Formula & Space group & Case & Method & Remark & Largest atomic moment, m$_{max}$ [Bohr magnetons] & Minimum local magnetic moment (negative if antiparallel to the largest) [Bohr magnetons] & net magnetic moment per 26-atom cell (sum of atomic moments) [Bohr magnetons] \\
\hline
MoP & P-6m2 & free-standing 1.21 nm diameter [2-1-10] nanowire, 26 atoms per repeat, as Mo13P13 & RPBE on rescaled r2SCAN geometries & functionals differ widely on its moments & 0.74 & -0.03 & 2.93 \\